compound  symmetry  case  functional  result
TaNbAl6  C2/m  -  LDA  density of states N(E) averaged over approximately E_F ± 0.2 eV 0.141 states/eV per atom
orthorhombic CoAg2MgF7  Ima2  -  PBE+U  magnetic moment per atom 0.00 μB/atom
trigonal GaInCu2O4  P-3m1  -  PBE  V/N 12.7 Å^3/atom
rhombohedral Al2GaInO6  R3  +3% uniaxial strain along [11-20]  HSE06@PBE  calculated direct band gap 4.615 eV